Simulation summary

| compound | space group | case | theory | remark | a_iso(¹¹⁹Sn) [MHz] | A_dip(¹¹⁹Sn) (A∥ = A_iso + 2A_dip) [MHz] |
|---|---|---|---|---|---|---|
| rutile SnO₂ | P4₂/mnm | Cr_Sn, charge -1, spin 3/2, about D2h symmetry, nucleus: Sn with 6 O at 2.04 to 2.09 Å, 3.68 Å from the atom with the most spin, mean of 4 alike | r2SCAN on HSE06 geometries | the isotropic part lacks core polarization | -28.9 | -1.09 |